First-principles data

MACE-MPA-0 (machine-learned potential) gives a neutral Li interstitial (Li_i) in boron phosphide (Imm2, No. 44) (under -1.2% of biaxial strain in the (110) plane, 32-atom cell, B-rich) a formation energy E_f of 0.30 eV.
DFT-PBEsol gives Zr2TaWC4 (P-1, No. 2) a DOS within ~0.4 eV of EF of 0.313 states/eV per atom.
MACE-MPA-0 (machine-learned potential) gives the (11-20) surface of LiPt (P-6m2) (5.5 Å film) a surface energy σ of 1.49 J m⁻².
DFT-PBEsol predicts that ZrTi3N4 (Pm-3m, No. 221) has a DOS within ~0.4 eV of EF of 0.405 states/eV per atom.
WC gives a (110) film of TlI (about 15 Å thick) a theoretical smallest valence-to-conduction band gap at the same k-point of 1.625 eV.
DFT-PBE gives the (10-10) facet of SiPb (P63mc, No. 186) (7.7 Å film) a DOS within ~0.2 eV of EF of 0.128 states/eV per atom.
DFT-PBEsol predicts that corundum-type gallium(III) oxide has a theoretical widest gap in the density of states around EF of 2.672 eV and a theoretical energy gap between occupied and unoccupied states of 2.672 eV. Experiment gives it a band gap of 5.1 eV (α, corundum).
DFT-PBEsol gives the (11-20) facet of ZnHgSeTe (R3m, No. 160) (4.3 Å film) an ionization potential (IP) of 5.44 eV.
DFT-HSE06 gives paraelectric cesium dihydrogen phosphate a theoretical E_gap of 6.78 eV.
DFT-r2SCAN gives Tl3InS4 (I422, No. 97) a ΔEf of -0.29 eV atom⁻¹.
DFT-PBEsol gives a Ge-on-B substitution (Ge_B) (site 2 of 4) in InAlB4N6 (Cm, No. 8) (1 in 12) (remark: doubtful) a net spin magnetization integrated over the cell of 0.925 Bohr magnetons.
DFT-PBEsol gives a neutral Si-site vacancy (V_Si) (site 8 of 9) in Si3C (P3m1, No. 156) (36-atom cell) a DOS within ~0.4 eV of EF of 0.179 states/eV per atom.
DFT-PBE predicts that ZnAl3C3 (R3m, No. 160) (remark: doubtful) has a DOS within ~0.4 eV of EF of 0.387 states/eV per atom.
DFT-r2SCAN predicts that the (11-20) facet of Hf2CN (R-3m, No. 166) (8.1 Å film) has a mean nearest-neighbor separation of 2.175 Å, a film thickness (nucleus to nucleus) of 6.464 Å and a shortest interatomic distance d_min of 2.078 Å.
PET-OMAD-S (machine-learned potential) gives Cd2ZnTe3 (Imm2, No. 44) an atomic volume of 32.0 Å^3/atom.
EAM (force field) gives CoCu3 (Fm-3m) a min. optical phonon freq. at Γ (imag. as negative) of 185.1 cm-1.